First-principles data

| Crystal | Space group | System | Functional | Remark | Result |
|---|---|---|---|---|---|
| HfCo2Al5 | I4/mmm | Pt incorporated on the Co sublattice (Pt_Co), 1 in 8 | r²SCAN+rVV10 | - | electronic density of states near the Fermi level (within about 0.4 eV) 0.378 states/eV per atom |
| TiNi5Si | P4/mmm | neutral Ni-on-Ti antisite, 28-atom cell, from the pure elements | HSE06 | doubtful: it includes the strain energy of another functional's geometry | defect formation energy 1.9 eV |
| LaFeAl4 | Pmma | Zn incorporated on the Al sublattice (Zn_Al) (next to 6 Al, 2 Fe and 4 La), 1 in 16 | GGA-PBEsol | - | energy of substitution 0.6 eV |
| WCoPt2 | Cmcm | - | EAM (force field) | - | cell volume per atom 15 A^3/atom |
| LaRuNAs(100) surface | P4/nmm | 4.0 Å film | GGA-PBEsol | - | WF 3.3 eV |
| YRh2As2 | P4/nmm | neutral Rh self-interstitial (Rh_i), 30-atom cell | r²SCAN-L | - | electronic density of states near the Fermi level (within about 0.4 eV) 0.545 states/eV per atom |
| Hf3TaSe8 | P-3m1 | neutral Hf self-interstitial (Hf_i), 36-atom cell | HSE06+D3(BJ) | - | electronic density of states near the Fermi level (within about 0.4 eV) 0.202 states/eV per atom |
| Ba2In3Ga4Sn | C222 | Zn incorporated on the Ga sublattice (Zn_Ga) (site 2 of 3), 1 in 12 | r²SCAN+D3(BJ)-ATM | doubtful: it includes the strain energy of another functional's geometry | energy of substitution 0.2 eV |